First-principles data

With DFT (r2SCAN), we obtain for a neutral Zn vacancy in orthorhombic Gd3Pt4Zn4 (Immm) (zinc chemical potential at its upper limit) an E_f of 1.4 eV. Calculations on hexagonal Pt2SnY (P63/mmc) with DFT (r2SCAN) yield a B_0 of 141 GPa. With hybrid DFT (HSE06), we obtain for hexagonal LiO2Ta (P63/mmc) a net spin moment of 0.0 μB per atom. Calculations on Al2SbP (I-42d) with r2SCAN+rVV10 yield a B_0 of 73 GPa. With DFT (r2SCAN), we obtain for the (112) surface plane of tetragonal HoPd5Si (P4/mmm) a surface formation energy of 1.6 J/m2. With r2SCAN+rVV10, we obtain for the (110) surface plane of monoclinic Al2BeN4Si (Pc) (remark: may be polar) a surface formation energy of 2.6 J/m2. With DFT (r2SCAN), we obtain for tetragonal Al4CoGe2Tb2 (I4/mmm) (remark: 4f moments left out) a net spin moment of 0.0 μB per atom. Calculations on Ti9In3O2 (C2/m) with DFT (r2SCAN) yield a site magnetic moment (max.) of 0.74 Bohr magnetons, a magnetization of 0.00 T, a magnitude of the spin polarisation P at the Fermi energy of 0.00 % and a lowest energy among non-FM spin configurations, referenced to FM of -23 meV per magnetic atom. With DFT (r2SCAN), we obtain for the (111) surface plane of monoclinic Fe5Sn (C2/m) an electron work function of 4.2 eV. Calculations on the (112) surface plane of tetragonal Co2GeMn (P4/mmm) with DFT (r2SCAN) yield an electron work function of 4.1 eV. Calculations on orthorhombic NSc2Zn (Cmcm) (compare: mixture) with DFT-PBEsol yield a PBEsol band gap of 0.00 eV. With r2SCAN+rVV10, we obtain for zircon (O4SiZr) a B_0 of 232 GPa. Measurements on it find a bulk modulus of 223.9 GPa (zircon, 298 K, adiabatic).